First-principles data

When orthorhombic CdMg3O4 (Cmmm) (T = 300 K) is calculated with r2SCAN meta-GGA, the cubic forces at classical thermal displacements percent of harmonic is 15, the four phonon percent of heat carrying phonons scattering is 10 and the tunnelling percent of conductivity is 6.
When Heusler SnHfRu2 (Fm-3m) is calculated with r2SCAN meta-GGA, the vibrational free energy (50 K) is 31 meV/atom, the vibrational free energy (100 K) is 28 meV/atom, the vibrational free energy (200 K) is 11 meV/atom, the vibrational free energy (298 K) is -17 meV/atom, the vibrational free energy (600 K) is -147 meV/atom and the vibrational free energy (1000 K) is -378 meV/atom.
We ran r2SCAN meta-GGA on tetragonal Ag2La2O2TeSe (P4mm) (remark: signs depend on the cell's orientation) and found that its second-harmonic coefficient (d31) is 5.22 pm/V and its second-harmonic coefficient (d33) is -2.62 pm/V.
When tetragonal Zr3ScSb2 (I4mm) is calculated with r2SCAN meta-GGA, the highest phonon frequency is 250 cm-1, the mean phonon frequency is 152 cm-1, the Debye temperature of the mean phonon frequency is 291 K, the widest phonon gap is 0 cm-1, the zero point energy is 28.2 meV/atom and the isochoric specific heat at 298 K is 0.253 J/(g K).
We ran r2SCAN+rVV10 and r2SCAN on CdSb2 (Pna21) (remark: signs depend on the cell's orientation) and found that its piezoelectric stress coefficient (e15) is 0.00 C/m², its piezoelectric stress coefficient (e24) is -0.04 C/m², its piezoelectric stress coefficient (e31) is -0.03 C/m², its piezoelectric stress coefficient (e32) is -0.10 C/m² and its piezoelectric stress coefficient (e33) is 0.04 C/m².
When negative charge carriers (e⁻) in tetragonal Ga2SbP (I-42d) is calculated with HSE06 + spin-orbit coupling, the highest power factor over relaxation time (with a coefficient of at least 100 microvolt per K, 300 K) is 23 ×10¹⁰ W/(m K² s).
We ran r2SCAN meta-GGA on tetragonal Mo5Ge3 (I4/mcm) (T = 300 K) and found that its frequency below which heat is carried (50%) is 82 cm-1 and its frequency below which heat is carried (90%) is 191 cm-1.
We ran r2SCAN meta-GGA on orthorhombic PtGeS (Pca21) and found that its mean longitudinal polar phonon is 30 meV.
When rhombohedral KZn2BO3Cl2 (R32) is calculated with r2SCAN meta-GGA (remark: signs depend on the cell's orientation), the piezoelectric stress coefficient (e11) is 0.13 C/m² and the piezoelectric stress coefficient (e14) is -0.02 C/m².
We ran r2SCAN+U on monoclinic CaMn3O13P3 (P21/m) and found that its isochoric specific heat at 298 K is 0.658 J/(g K).
When negative charge carriers (e⁻) in rhombohedral As2SeS2 (R-3m) is calculated with HSE06 + spin-orbit coupling, the highest power factor over relaxation time (with a coefficient of at least 100 microvolt per K, 300 K) is 7.0 ×10¹⁰ W/(m K² s).
When orthorhombic InBiS3 (Pnma) is calculated with r2SCAN+rVV10 (remark: without LO-TO splitting), the highest zone-center phonon frequency is 326 cm⁻¹.